DFT results

Within r²SCAN+rVV10 with HSE06 band edges, the Sb_Hf defect in 1T-HfS₂ (optimal growth conditions for doping, Sb at -0.56 eV and Hf at -5.1 eV on a chemical-potential scale where the pure elements are 0) (remark: not checked against measurements) is found to have a defect formation energy of the +1 charge state for E_F at the valence band edge of 0.03 eV and a defect formation energy of the -1 charge state for E_F at the valence band edge of 1.44 eV.
the reaction Al(C2H5)3* → Al(C2H5)2* + C2H5* on Al/Ir-terminated IrAl(110) was studied in harmonic transition-state theory on rev-vdW-DF2 (remark: this method missed its lab check on barriers; a bond is so stretched that an adsorbate may be little more than its pieces; it probably has a faster way to split; no saddle, as the path falls straight to the products), where its log10 k_fwd (s⁻¹) at 200 °C equals 12.5, its log10 k_fwd (s⁻¹) at 300 °C equals 12.5 and its log10 k_fwd (s⁻¹) at 400 °C equals 12.5.
A full inhibitor layer of acetic acid (bound by AcOH + OH* → C2H3O2* + H2O) on model native oxide of W: a-WO₃, 4.1 OH nm⁻² (3.4 molecules per nm² in a 1.46 nm² surface cell) was studied in HSE06-D3(BJ)//r²SCAN+rVV10 (remark: r2SCAN+rVV10 missed its lab check on layers' densities and losses; another form might fill its gaps; one patch of a glass that a learned potential made), where its reaction energy per molecule, averaged over the layer equals 0.08 eV and its energy change on re-adsorption of the most loosely bound inhibitor molecule equals 0.37 eV.
Within HSE06-D3//r²SCAN+rVV10, SiMe3(OEt) adsorbed on 4H-SiC(0001), with one OH on each top Si atom (intact molecule, surface coverage 1.02 nm^-2) (remark: not checked against measurements; an idealized termination) is found to have an adsorption energy E_ads (negative = exothermic) of -0.60 eV.
Within DFT-r2SCAN, an O vacancy (charge +1; the missing O was bonded to 3 In and 1 Ga; nearest metals Ga at 1.9 Å, In at 2.1 Å, In at 2.4 Å, In at 2.5 Å and In at 3.7 Å) in amorphous In-Ga oxide (In:Ga = 3:1) (remark: not checked against measurements; a learned potential made the glass; this form is never the stable one in HSE06) is found to have an In, Ga and H hyperfine-induced ESR width (SD of the full spectrum about its centre) of 61.4 mT, an overall ESR hyperfine broadening from In, Ga and H nuclei (standard deviation σ, single dominant nucleus excluded) of 43.7 mT and a normalized participation ratio of the spin density (~180-atom cell) of 0.059.
Within RPBE, a perfect crystal of bcc Mo (strained in tension perpendicular to (310) at 0 K, lateral lattice vectors frozen, shear not allowed, minimal cell and hence no slip, tensile stress > 0) is found to have a normal stress σ_n (ε = 30%) of 37.3 GPa, a normal stress σ_n (ε = 33%) of 37.2 GPa and a normal stress σ_n (ε = 36%) of 37.0 GPa.
The Hf_Sc defect in ordered Sc₀.₁₂₅Al₀.₈₇₅N (Cm) (alloy with ordered site occupancies) was studied in DFT-r2SCAN, where its number of unpaired electrons in the +1 charge state equals 0.0 and its number of unpaired electrons in the 0 charge state equals 1.
Within DFT-r2SCAN, Ca on Ga's site in zinc-blende GaAs (F-43m) (charge -1) is found to have a shortest Ca–As distance around Ca (×4) of 2.73 Å and a k_stretch(Ca–As) for the 4 nearest As atoms of 6.0 eV/Å².
PdAl (P2₁3) (0.2 at% Al above stoichiometry) was studied in r²SCAN + transition-state theory with r²SCAN vibrations (remark: this method missed its lab check on diffusion in compounds), where its diffusion activation energy Q of Al for net transport, not tracer diffusion, at 300 °C equals 3.09 eV, its lg D of Al at 100 °C, mass-transport diffusivity rather than tracer diffusivity, D in cm² s⁻¹ equals -42.7, its lg D of Al at 300 °C, mass-transport diffusivity rather than tracer diffusivity, D in cm² s⁻¹ equals -28.2, its lg D of Al at 400 °C, mass-transport diffusivity rather than tracer diffusivity, D in cm² s⁻¹ equals -24.2, its pre-exponential factor of the net-transport (not tracer) diffusion coefficient of Al equals 0.1 cm²/s and its activation volume ΔV* of the net-transport diffusion coefficient of Al (not the tracer coefficient) equals 0.46 atomic volumes.
Within binary-encounter-Bethe (BEB) theory on Hartree-Fock orbitals with an ωB97M-V threshold, gaseous SiH2ClBr (name: bromochlorosilane) (remark: not checked against measurements) is found to have a k_ion (Maxwellian electrons, k_BT = 2 eV) of 2.2e-16 m³/s, a k_ion (Maxwellian electrons, k_BT = 3 eV) of 2.1e-15 m³/s, a k_ion (Maxwellian electrons, k_BT = 5 eV) of 1.5e-14 m³/s and a k_ion (Maxwellian electrons, k_BT = 10 eV) of 7.8e-14 m³/s.
The reaction C6H6N* + H2O → aniline + OH* at a full inhibitor layer of aniline (bound by aniline + OH* → C6H6N* + H2O; 3.9 per nm²) on amorphous Ta2O5 with 4.7 OH per nm² (1.27 nm² cell, gas at 10 Pa) was studied in transition-state theory on r²SCAN+rVV10 (remark: this method missed its lab check on layers' densities and losses; one patch of a glass that a learned potential made; the slab has a lower form), where its Arrhenius activation energy of the reaction from the adsorbed state at 250 °C equals 0.50 eV, its log10 A (s⁻¹), reaction from the adsorbed state, 250 °C equals 12.3, its log k (base 10, k in s⁻¹) for the surface reaction from the adsorbed state at 250 °C equals 7.4, its log10 of the reverse rate constant in s⁻¹ at 250 °C equals 4.2, its E_a,des of the gaseous product at 250 °C (Arrhenius) equals 1.24 eV and its log10(A_des / s⁻¹) for the gaseous product at 250 °C equals 18.2.
AlMe3 adsorbed on hydroxylated hexagonal La2O3(0001), with 10.0 OH per nm² (coverage 0.83 per nm², intact) was studied in RPBE-D3//r²SCAN+rVV10 (remark: not checked against measurements; one of several forms of this termination; counts from the monomer, though the vapour can be largely dimers; the surface is metastable, as it has a lower form; a bond of the surface opens), where its adsorption energy E_ads (negative = exothermic) equals -1.80 eV.